Computed values

La2GeBr2, isolated sheet, +2.4% biaxial strain in its plane by HSE06@PBE -> calculated smallest valence-to-conduction band gap at the same k-point 1.094 eV
BiVS4 [P-6m2], spins ferromagnetic by LDA -> DOS near EF (about ±0.4 eV) 0.761 states/eV per atom, spin polarization near the Fermi level -4.11 %, max. atomic spin moment ms 0.213 Bohr magnetons